Simulation summary

Compound & Space group & System & Method & Result & experimental value \\
\hline
Ag2Sr2O3 & #12 & - & the learned potential PET-MAD, at its own relaxed structure and not DFT's & volume after relaxation with a machine learning potential 20.75 Å^3/atom; formation energy from a machine learning potential at its own optimized geometries -1.690 eV atom⁻¹; machine-learned force field energy above the hull of competing phases at MLFF-optimised geometries 129 meV per atom & - \\
Cs3Cd2VS6 & #15 & (111) face & r2SCAN+rVV10 & surface formation energy 0.20 J m-2 & - \\
BaGe2O4 & #33 & - & r2SCAN & theoretical lowest direct bandgap 4.19 eV & - \\
RuOs2O6 & #60 & (210) face & r2SCAN & surface formation energy 1.66 J m-2 & - \\
La3CuO5 & #11 & no spin & r2SCAN & formation enthalpy -3.14 eV atom⁻¹ & - \\
MgBe3TiB3P3O18 & #188 & - & HSE06 & theoretical lowest direct bandgap 4.27 eV; mass density 2.71 g/cm³; decomposition energy (negative if stable) 50 meV per atom & - \\
Sc3In3N2O2F20 & #1 & - & HSE06 & theoretical lowest direct bandgap 5.43 eV & - \\
titanium dioxide-II & #60 & no spin & r2SCAN & formation enthalpy -3.32 eV atom⁻¹ & TiO2 (TiO2 type): formation enthalpy -945 kJ/mol \\
Ti2AuGa & #139 & no spin & r2SCAN & formation enthalpy -0.47 eV atom⁻¹ & - \\
Eu3Cu2Se4 & #12 & - & r2SCAN & volume per atom 23.6 Å^3/atom & - \\
Nb3CrMn2Ge3 & #38 & - & LDA & elastic shear modulus 103 GPa; modulus of elasticity 266 GPa & - \\
ScZr8Co9Ni3Sn9 & P31m & - & r2SCAN & elastic shear modulus 79 GPa; modulus of elasticity 196 GPa & - \\
CdAl2SnAs4 & #31 & - & r2SCAN+rVV10 & volume per atom 25.1 Å^3/atom & - \\
Mn(O2)(OH)2·4H2O & #15 & - & HSE06+D3 & largest atomic magnetic moment 2.53 μB; μ0M 0.00 T; energetic preference for ferromagnetism over the lowest-lying alternative ordering -60 meV per magnetic atom & - \\
CrAgGe2 & #65 & - & r2SCAN & largest atomic magnetic moment 3.18 μB; μ0M 0.01 T; abs(P(EF)) 3 % & - \\
Mn2Te2Se & #164 & - & r2SCAN+rVV10 & largest atomic magnetic moment 4.35 μB; abs(P(EF)) 64 %; energetic preference for ferromagnetism over the lowest-lying alternative ordering -78 meV per magnetic atom & - \\
NiPdF4 & P21 & - & r2SCAN+U & mass density 5.51 g/cm³; decomposition energy (negative if stable) 40 meV per atom & - \\
Mn2CrSbS6 & #12 & - & r2SCAN+U+rVV10 & mass density 3.90 g/cm³; decomposition energy (negative if stable) 100 meV per atom; DOS at the Fermi level 0.30 per eV per atom & - \\
NdNiO2 & #123 & - & PBEsol & elastic shear modulus 84 GPa; modulus of elasticity 216 GPa & - \\
NiPdCu & #107 & double counting: fixed, bands: r2scan, kelvin: 600 & r2SCAN+DMFT at 600 K with a fixed double counting, paramagnetic & paramagnetic DMFT band gap 0.0 eV & - \\
CaMnAl2O6 & #14 & - & r2SCAN+U & volume per atom 9.8 Å^3/atom & - \\
V2GaSn & #65 & - & r2SCAN & largest atomic magnetic moment 1.46 μB & - \\
In2N & #160 & no spin & r2SCAN & volume per atom 19.6 Å^3/atom & - \\
ZrNbMoS5 & #2 & - & r2SCAN+rVV10 & net magnetization 0.00 μB per atom & - \\